First-principles data

With HSE06+D3, we obtain for Sc₁₆In₁₅SbS₄₈ (P1, triclinic) a volume of 22 Å³/atom.